With vdW-DF3-opt1, we obtain for Pb2MgSn2S5 in R-3m (remark: doubtful: it includes the strain energy of another functional's geometry) an E_f of -0.78 eV/atom.

With DFT-HSE06, we obtain for tetragonal ZrHfPt in P4/nmm an E_f of -0.82 eV/atom.

With DFT-HSE06, we obtain for orthorhombic Al₂S₂Se in Imm2 (remark: doubtful: it includes the strain energy of another functional's geometry) an E_f of -1.10 eV/atom.

With DFT-r2SCAN, we obtain for orthorhombic Cs₄KClI₄ in Immm an E_f of -1.94 eV/atom.

Calculations on tetragonal IrCuAl₃ in I4mm with mBEEF yield an E_f of -0.51 eV/atom.

With optB88-vdW, we obtain for monoclinic TiNi₂Pt₂ in C2/m (remark: doubtful: it includes the strain energy of another functional's geometry) an E_f of -0.53 eV/atom.

Calculations on CdSiTeO6 in P312 with DFT-PBEsol yield an E_f of -1.68 eV/atom.

Calculations on c-Zr3N4 in I-43d with DFT (LDA) yield an E_f of -1.96 eV/atom.

With DFT-r2SCAN, we obtain for rhombohedral Cd₃Mg₄S₆Se in R3m an E_f of -1.27 eV/atom.

Calculations on orthorhombic ZrMoS₄ in Pmmn with PET-MAD-S 1.6 (machine-learned potential) (remark: doubtful: it includes the strain energy of another functional's geometry) yield an E_f of -1.23 eV/atom.

With DFT-HSE06, we obtain for tetragonal RbNa₂H₂F in I4/mmm an E_f of -0.98 eV/atom.

With DFT (LDA), we obtain for orthorhombic NbAgCo₂Ni₂ in Imm2 (remark: doubtful) an E_f of -0.13 eV/atom.